Relaxed structures from a DFT study of the gas-phase ligand exchange HfH3F + BH3 → HfH4 + BH2F

They can include metastable forms and fragments. Learned potentials proposed many of the starting structures.

The reactants' complex (1 B, 1 F, 6 H and 1 Hf atoms, singlet), relaxed in ωB97X-D3(BJ):
9
pbc="F F F"
Hf -0.861 -0.427 0.282
F -1.214 -0.721 2.122
H -2.249 0.605 -0.36
H -0.977 -2.074 -0.54
H 0.966 0.402 0.913
B 1.121 0.554 -0.323
H 0.104 1.192 -0.69
H 2.158 1.064 -0.602
H 0.953 -0.594 -0.803
